PBEsol gives Chevrel-phase NdMo6Se8 a formation energy per atom of -0.8 eV per atom.

HSE06 predicts that SrIn2O4 (space group Pnma) has a formation energy per atom of -2.0 eV per atom.

HSEsol gives ZrSnTe4 (space group Cmc2_1) a formation energy per atom of -0.7 eV per atom.

r2SCAN gives Pd8AuTe2 (space group Pnma) a formation energy per atom of -0.2 eV per atom.

r2SCAN gives BaAg3Al5 (space group Cmcm) a formation energy per atom of -0.2 eV per atom.

r2SCAN gives MgTi4N5 (space group Immm) a formation energy per atom of -1.8 eV per atom.

r2SCAN predicts that IrAl2Si2 (space group C2/m) has a formation energy per atom of -0.4 eV per atom.

r2SCAN+rVV10 predicts that Ba5Bi2O2 (space group P4/mmm) has a formation energy per atom of -1.9 eV per atom.

HSE06 predicts that InAlSe2 (space group I4/mcm) has a formation energy per atom of -0.8 eV per atom.

r2SCAN+rVV10 gives Y3ZrF (space group Pm-3m) a formation energy per atom of -1.0 eV per atom.

HSE06 predicts that Ag4TeS5 (space group I4/m) has a formation energy per atom of 0.1 eV per atom.

r2SCAN gives TbDy2Pd (space group Pnma) a formation energy per atom of -0.5 eV per atom.

r2SCAN+rVV10 predicts that Rb2Sn2O3 (space group R-3m) has a formation energy per atom of -1.6 eV per atom.

r2SCAN+rVV10 gives RbHg2In4 (space group Cmmm) a formation energy per atom of -0.2 eV per atom.

HSEsol gives AgSnF6 (space group P-1) a formation energy per atom of -2.0 eV per atom.

Experimentally, CdSnP2 (I-42d) has a formation enthalpy of -89.8 kJ/mol. HSEsol gives CdSnP2 chalcopyrite a formation energy per atom of -0.1 eV per atom.

r2SCAN+rVV10 predicts that BiGe2Te4 (space group Cmcm) has a formation energy per atom of 0.0 eV per atom.

Experimentally, Sn2Sb2Se5 (phase not stated) has a formation enthalpy of -338.6 kJ/mol (298 K, EMF). r2SCAN+rVV10 gives Sn2Sb2Se5 (space group P-3m1) a formation energy per atom of -0.3 eV per atom.

HSE06 predicts that inverse spinel Mg2SnO4 (space group Imma) has a formation energy per atom of -2.3 eV per atom.

r2SCAN+rVV10 predicts that Nb3AsTe3 (space group P6_3/m) has a formation energy per atom of -0.6 eV per atom.

r2SCAN+rVV10 predicts that TlCuTiS3 (space group Cmcm) has a formation energy per atom of -1.0 eV per atom.

r2SCAN+rVV10 gives GeSb2O5 (space group Pnma) a formation energy per atom of -1.5 eV per atom.

optB86b-vdW predicts that TaGe2 (space group P6222) has a formation energy per atom of -0.2 eV per atom.

r2SCANh gives defect chalcopyrite CdGa2Te4 (space group I-4) a formation energy per atom of -0.5 eV per atom.

r2SCANh gives NdAgTe2 (space group P-42_1m) a formation energy per atom of -1.2 eV per atom.

HSE06 predicts that NaBeSb (space group P63/mmc) has a formation energy per atom of -0.3 eV per atom.

r2SCAN+rVV10 gives RbIn5S8 (space group C2/m) a formation energy per atom of -0.9 eV per atom.

r2SCAN predicts that Y12Co6Cu (space group Im-3) has a formation energy per atom of 0.0 eV per atom.

r2SCAN+rVV10 gives Aurivillius-phase La2Bi2Ti3O12 a formation energy per atom of -3.1 eV per atom.

r2SCAN predicts that Ca2Pd4In3 (space group Cmce) has a formation energy per atom of -0.7 eV per atom.

r2SCAN+rVV10 predicts that BiOS (space group Cmce) has a formation energy per atom of -0.9 eV per atom.

HSEsol gives RbO3 (space group P2_1/c) a formation energy per atom of -0.6 eV per atom.